Calculated properties

According to transition-state theory on r2SCAN+rVV10, MoCl5 adsorbed on a full inhibitor layer of butylphosphonic acid (bound by BuPO3H2 → PC4H10O3* + H*; 3.8 per nm²), less one molecule per cell, on clean C54-TiSi2(001) surface (1.57 nm² surface unit cell, gas-phase pressure of 10 Pa) (remark: not checked against measurements; the adsorbed precursor is ionized, so this holds only at about one per cell; the slab has a lower form; with estimated vibrations) has a log10 of the equilibrium fractional coverage by the intact molecule, ignoring reactions (400 °C) of 0.0.
At the transition-state theory on rev-vdW-DF2//r2SCAN+rVV10 level, tetraisopropoxohafnium adsorbed on a full inhibitor layer of aniline (bound by aniline → C6H6N* + ½ H2; 5.4 per nm²) on bare Cu(111) (1.48 nm² cell, gas at 10 Pa) (remark: not checked against measurements; with estimated vibrations) shows a log10 of the equilibrium fractional coverage by the intact molecule, ignoring reactions (250 °C) of -9.9.
At the transition-state theory on r2SCAN+rVV10 level, bis(ethylbenzene)molybdenum adsorbed on a full inhibitor layer of butanal (bound by butanal → C4H7O* + ½ H2; 5.9 per nm²), less one molecule per cell, on clean Mo(110) (1.54 nm² surface unit cell, gas-phase pressure of 10 Pa) (remark: not checked against measurements; with estimated vibrations) shows a log10 of the equilibrium fractional coverage by the intact molecule, ignoring reactions (250 °C) of -8.8.
According to transition-state theory on optB88-vdW//r2SCAN+rVV10, H2 adsorbed on amorphous SiO2 with 4.1 OH per nm², carrying the product of O-H* + Ru(PhEt)(Et-chd) → O-Ru(PhEt)(Et-chd·H)* (1.45 nm² cell, gas at 10 Pa) (remark: not checked against measurements; one patch of a glass that a learned potential made; the precursor's own reaction is doubtful; the slab has a lower form) has a log10 of the equilibrium fractional coverage by the intact molecule, ignoring reactions (250 °C) of -7.7.
According to transition-state theory on optB88-vdW//r2SCAN+rVV10, MoO2Cl2 adsorbed on a full inhibitor layer of 1-hexyne (bound by BuCCH → C6H9* + ½ H2; 5.6 per nm²), less one molecule per cell, on TiN (100), bare (1.78 nm² surface unit cell, gas-phase pressure of 10 Pa) (remark: not checked against measurements; it binds more strongly between the inhibitors; with estimated vibrations) has a log10 of the equilibrium fractional coverage by the intact molecule, ignoring reactions (400 °C) of -7.5.
According to transition-state theory on HSE06-D3(BJ)//r2SCAN+rVV10, tricarbonyl(trimethylenemethane)ruthenium adsorbed on a full inhibitor layer of bis(dimethylamino)dimethylsilane (bound by SiMe2(NMe2)2 + H* → SiC4H12N* + C2H7N; 1.8 per nm²), less one molecule per cell, on amorphous Al2O3 surface bearing 7.2 OH groups per nm² (1.11 nm² surface unit cell, gas-phase pressure of 10 Pa) (remark: not checked against measurements; one patch of a glass that a learned potential made; the slab has a lower form; with estimated vibrations) has a log10 of the equilibrium fractional coverage by the intact molecule, ignoring reactions (250 °C) of -6.3.
At the transition-state theory on HSE06-D3(BJ)//r2SCAN+rVV10 level, dimethylbis(methylcyclopentadienyl)hafnium adsorbed on a full inhibitor layer of aniline (bound by aniline + OH* → C6H6N* + H2O; 4.2 per nm²), less one molecule per cell, on amorphous HfO2 surface bearing 6.7 OH groups per nm² (1.19 nm² surface unit cell, gas-phase pressure of 10 Pa) (remark: not checked against measurements; one patch of a glass that a learned potential made; with estimated vibrations) shows a log10 of the equilibrium fractional coverage by the intact molecule, ignoring reactions (250 °C) of -6.7.
According to transition-state theory on ωB97M-V//r2SCAN+rVV10, tetrakis(dimethylamido)zirconium adsorbed on a full inhibitor layer of bis(dimethylamino)dimethylsilane (bound by SiMe2(NMe2)2 + H* → SiC4H12N* + C2H7N; 2.3 per nm²) on hydroxylated m-ZrO2(-111) surface (4.5 bridging OH/nm²) (1.33 nm² surface unit cell, gas-phase pressure of 10 Pa) (remark: not checked against measurements; the reference layer relaxed to a lower form; with estimated vibrations) has a log10 of the equilibrium fractional coverage by the intact molecule, ignoring reactions (250 °C) of -9.2.
According to transition-state theory on r2SCAN+rVV10, MoCl5 adsorbed on a full inhibitor layer of C6H6 (bound by C6H6 → C6H5* + ½ H2; 2.7 per nm²) on clean W(110) (1.48 nm² surface unit cell, gas-phase pressure of 10 Pa) (remark: not checked against measurements; each molecule is taken to wait as the bound ion; it binds more strongly between the inhibitors; the adsorbed precursor is ionized, so this holds only at about one per cell; with estimated vibrations) has a log10 of the equilibrium fractional coverage by the intact molecule, ignoring reactions (400 °C) of -0.4.
According to transition-state theory on HSE06-D3(BJ)//r2SCAN+rVV10, H2O adsorbed on a full inhibitor layer of trimethoxy(propyl)silane (bound by Si(nPr)(OMe)3 + H* → SiC5H13O2* + CH4O; 1.6 per nm²) on amorphous Ta2O5 surface bearing 4.7 OH groups per nm² (1.27 nm² surface unit cell, gas-phase pressure of 10 Pa) (remark: r2SCAN+rVV10 missed its lab check on layers' densities and losses; one patch of a glass that a learned potential made; the slab has a lower form) has a log10 of the equilibrium fractional coverage by the intact molecule, ignoring reactions (250 °C) of -6.8.
At the transition-state theory on r2SCAN+rVV10 level, bis(ethylcyclopentadienyl)ruthenium adsorbed on a full inhibitor layer of butylphosphonic acid (bound by BuPO3H2 + OH* → PC4H10O3* + H2O; 5.6 per nm²), less one molecule per cell, on Cu2O(100) with 5.6 bridging OH per nm² (a model of copper's native oxide) (1.43 nm² cell, gas at 10 Pa) (remark: not checked against measurements; the reference layer relaxed to a lower form; with estimated vibrations) shows a log10 of the equilibrium fractional coverage by the intact molecule, ignoring reactions (250 °C) of -8.1.
According to transition-state theory on r2SCAN+rVV10, HfCl4 adsorbed on a full inhibitor layer of bis(dimethylamino)dimethylsilane (bound by SiMe2(NMe2)2 → SiC6H17N2* + ½ H2; 1.9 per nm²) on clean Ru(0001) (1.57 nm² surface unit cell, gas-phase pressure of 10 Pa) (remark: not checked against measurements; with estimated vibrations) has a log10 of the equilibrium fractional coverage by the intact molecule, ignoring reactions (250 °C) of -5.8.
At the transition-state theory on ωB97M-V//r2SCAN+rVV10 level, bis(cyclopentadienyl)dimethylhafnium adsorbed on a full inhibitor layer of acetic acid (bound by AcOH + NH2* → C2H3O2* + NH3; 4.3 per nm²) on amorphous Si3N4 surface with 4.3 NH2 nm⁻² and 4.3 NH nm⁻² (1.16 nm² surface unit cell, gas-phase pressure of 10 Pa) (remark: not checked against measurements; one patch of a glass that a learned potential made; the slab has a lower form; with estimated vibrations) shows a log10 of the equilibrium fractional coverage by the intact molecule, ignoring reactions (250 °C) of -5.2.
According to transition-state theory on rev-vdW-DF2//r2SCAN+rVV10, H2 adsorbed on AlN(0001), with NH2 on three in four of the top Al atoms and NH3 on the rest, carrying the product of N-H* + Mo(NtBu)2(NMe2)2 → N-Mo(NtBu)2(NMe2)* + HNMe2 (1.00 nm² cell, gas at 10 Pa) (remark: not checked against measurements; the polar slab has an unscreened field; the precursor's own reaction is doubtful) has a log10 of the equilibrium fractional coverage by the intact molecule, ignoring reactions (250 °C) of -6.5.